Computed values

Formula  Symmetry  System  Functional  Energy relative to the unstrained cell [meV/atom]  Mean in-plane stress, positive in tension [GPa]
Bi1 Co1 O3  R3c  (0001) biaxial strain, ε = -1%  MACE-MPA-0 (machine-learned potential)  1.433  -1.685